Simulation summary

Formula	System	Method	Remark	Log10 of the net rate per site in s⁻¹, ignoring competing reactions (150 °C)	Log10 of the net rate per site in s⁻¹, ignoring competing reactions (250 °C)	Log10 of the net rate per site in s⁻¹, ignoring competing reactions (350 °C)	Log10 of the net rate per site in s⁻¹, ignoring competing reactions (450 °C)
amorphous Si3N4 surface with 4.3 NH2 nm⁻² and 4.3 NH nm⁻²	reaction N-H* + HfCpCl3 → N-Hf(C5H5)Cl2* + HCl (HfCpCl3 = trichloro(cyclopentadienyl)hafnium), surface cell area 1.16 nm², p = 10 Pa	transition-state theory on rev-vdW-DF2//r²SCAN+rVV10	this method missed its lab check on sticking probabilities; its edge-sharing tetrahedra may be unusually reactive; one patch of a glass that a learned potential made; the adsorbed by-product has given its proton to another atom; the slab has a lower form	2.1	1.1	0.3	-0.2